First-principles data

compound & space group & method & magnetic moment [μB per atom] \\
\hline
trigonal Mg$_{4}$VO$_{5}$ & P$\bar{3}$m1, No. 164 & r2SCAN+U & 0.00 \\